Computed values

| Compound | Space group | Case | Functional | Result |
|---|---|---|---|---|
| La2Ba3As4 | Cmcm, orthorhombic | NM calculation | r²SCAN+rVV10 | volume per atom 32.5 Å³/atom |
| Al4Si2C5 | R-3m, rhombohedral | - | DFT (PBE) | magnetic moment per atom 0.00 Bohr magnetons per atom |
| AlMnSb2O6 | P1, triclinic | - | DFT (r2SCAN) | E_f -2.03 eV per atom |
| SnPdNi4Lu12 | Immm, orthorhombic | - | DFT (r2SCAN) | magnetic moment per atom 0.00 Bohr magnetons per atom |